First-principles data

- CoFeLa<sub>2</sub>Si<sub>2</sub> [P-4m2, No. 115]: DFT-r2SCAN avg. Im ε<sub>inter</sub> for λ from 800 to 2500 nm 29